HSE06+D3(BJ) gives Al4 S2 Se3 Te1 (Pm) an onset of strong absorption (10 per μm) of 2.941 eV, a reflectance at 589 nm of 26.42 %, a refractive index at 589 nm of 3.107, an extinction coefficient at 589 nm of 0.153, a refractive index at 193 nm of 2.404 and an extinction coefficient at 193 nm of 2.428.
r²SCAN predicts that Mn3Zn11 (Immm) (-2% biaxial strain in the (001) plane) has a density of states within about 0.4 eV of the Fermi level of 0.347 states/eV per atom, a spin polarisation near the Fermi level of -37.40 % and a largest spin moment on one atom of 3.839 μB.
SevenNet-0 (machine-learned potential) gives TaP (Cmcm) (+2% biaxial strain in the (001) plane) (remark: doubtful: it relaxed to a cell whose proportions differ from the given one's by over 8%) a volume of 15.5 Å³/atom.
GGA-PBEsol predicts that Ag5 Ca5 Li1 Sn1 (Imm2) has a formation energy of -0.32 eV/atom.
r2SCAN+rVV10 gives Br6 In2 Zr1 (R-3) a lattice constant a of 7.498 Å, a lattice constant c of 17.70 Å, a density of 4.627 g/cm³ and a mean distance to the nearest neighbour of 2.778 Å.
GGA-PBEsol gives Pt2TeSe6 (P-31m) a formation energy of -0.24 eV/atom.
GGA-PBEsol predicts that GdF3 (P63/m) has a shear modulus (Hill average) of 32.59 GPa, a Young's modulus (Hill average) of 84.36 GPa, an elastic constant C11 of 88.62 GPa, an elastic constant C12 of 50.21 GPa, an elastic constant C13 of 47.18 GPa and an elastic constant C33 of 169.1 GPa.
r2SCAN+rVV10 predicts that Fe1 Mn1 Ni5 Pd1 (Amm2) has a magnetic moment of 1.35 μB/atom.
TPSS gives Hg3 Se4 Te2 Zn3 (P3m1) (uniaxially strained by -4.5% along [0001]) (remark: doubtful: the gap is so narrow that the bands may be crossed or inverted) a calculated smallest direct gap of 0.092 eV.
rev-vdW-DF2 gives FeCl2F6 (R-3) (at 6 GPa) a density of states within about 0.2 eV of the Fermi level of 0.512 states/eV per atom, a spin polarisation near the Fermi level of 92.49 % and a largest spin moment on one atom of 2.147 μB.
PBEsol+DMFT gives Co1 Fe3 Nb2 (P6_3/mmc) a largest lasting moment of a d shell in the paramagnet of 0.601 μB, a largest instantaneous moment of a d shell of 1.893 μB and a mass enhancement of the quasiparticles of 1.611.
r2SCAN0 predicts that C10H10Br2O2 (Cc) (at 2 GPa) has a calculated smallest direct gap of 3.462 eV.